Calculated properties

With r2SCAN, we obtain for Sr8Mg2Ga (C2/m, #12) an elastic constant (C46) of 2.9 GPa.
Calculations on CoNi2 (Pnma) with r2SCAN yield an elastic constant (C44) of 160 GPa, an elastic constant (C55) of 72.1 GPa and an elastic constant (C66) of 161 GPa.